1. hafnium zirconate (Pc), Al_Zr–F_O, polar orthorhombic phase, Hf and Zr in alternate (001) planes, charge -1, spin 1/2, on the O site with 1 Hf and 2 Zr at a mean 2.11 Å, about C1 symmetry, nucleus: F with 1 Al at 1.93 Å, 1 Hf at 2.42 Å and 1 Zr at 2.47 Å, part of the defect, 2.47 Å from the atom with the most spin: r²SCAN on HSE06 geometries (remark: in a test radical the isotropic part was over 25% off the all-electron value) a_iso(¹⁹F) 163 MHz, ¹⁹F axial hyperfine parameter (A∥ − a_iso)/2 24.5 MHz
2. θ-aluminium oxide (C2/m), F_O–Hf_Al, charge -1, spin 1/2, on the O site with 3 Al at a mean 1.83 Å and the Al site with 6 O at a mean 1.93 Å, about C1 symmetry, nucleus: F with 2 Al at 1.88 to 1.93 Å and 1 Hf at 2.20 Å, part of the defect, 2.2 Å from the atom with the most spin: DD-PBE0 on HSE06 geometries a_iso(¹⁹F) 44.6 MHz, ¹⁹F axial hyperfine parameter (A∥ − a_iso)/2 34.5 MHz, net spin within the atom's Voronoi cell 0.053 electrons
3. rutile titania (P4₂/mnm), Al_Ti–F_O, charge +1, spin 1/2, about C1 symmetry, nucleus: F with 1 Al at 1.92 Å and 2 Ti at 2.16 to 2.21 Å, part of the defect, 2.78 Å from the atom with the most spin: PBEsol on HSE06 geometries (remark: in a test radical the isotropic part was over 25% off the all-electron value) a_iso(¹⁹F) -6.53 MHz, ¹⁹F axial hyperfine parameter (A∥ − a_iso)/2 -0.23 MHz